{"formula": "indium zinc oxide (amorphous, 1 In per 3 Zn)", "case": "O atom (neighbours Zn at 1.90 Å (which has 4 O), Zn at 1.95 Å (4 O), Zn at 2.13 Å (4 O), In at 2.15 Å (6 O); 2.44 Å from the defect) at interstitial H (charge -1; as H on metal; nearest metals Zn at 1.7 Å, Zn at 1.7 Å, Zn at 2.6 Å, Zn at 2.6 Å and Zn at 2.7 Å)", "xc": "HSE06 ΔSCF on r²SCAN geometries", "remark": "not checked against measurements; a learned potential made the glass; usually not the lowest form at this charge; without the cell's charged background, about 0.2 eV higher per unit of positive charge", "core-level O 1s binding-energy shift (relative to its element's mean in the defect-free film) [eV]": -0.47}